First-principles data

formula & symmetry & theory & result \\
\hline
Co2O6RuTl & P312 & r²SCAN & E_f -1.15 eV per atom \\
Ac2NiMnO6 & Fm-3m & r²SCAN+U & magnetization M 0.50 μ_B/atom \\